Calculated properties

W5Co (Cmmm), -2.25% uniaxial strain along [100], other dimensions held; BEEF-vdW; magnetization M 0.27 μ_B/atom
ZrHf4S10 (C2/m); rev-vdW-DF2; V/N 22.0 Å³ per atom